{"compound": "CW", "space_group": "P63mc", "method": "RPBE", "density of states within about 0.2 eV of the Fermi energy [states/eV per atom]": 0.256, "avg. Fermi velocity v_F [10⁵ m/s]": 3.324}
{"compound": "SSeTi", "space_group": "P3m1", "method": "LDA", "density of states within about 0.2 eV of the Fermi energy [states/eV per atom]": 0.306}